We ran LDA on HfV5 (Cmmm) and found that its density of states within about 0.2 eV of the Fermi energy is 1.701 states/eV per atom.

When L12 FePd3 is calculated with HISS (remark: doubtful: the run may have ended in a false, metastable or unconverged electronic or spin state), the density of states within about 0.2 eV of the Fermi energy is 0.307 states/eV per atom, the spin polarisation near the Fermi level is -54.26 % and the maximum local spin moment is 3.929 Bohr magnetons. Experimentally, it has an ordered moment of 2.73 μB (Cu3Au type, for Fe, 300 K, neutron diffraction and magnetization).

When HfTa4C4P (I4/mmm) is calculated with GGA-PBEsol, the density of states within about 0.2 eV of the Fermi energy is 0.332 states/eV per atom.

We ran optB88-vdW on RhNi2Cu2Al5 (P4mm) and found that its density of states within about 0.2 eV of the Fermi energy is 0.347 states/eV per atom.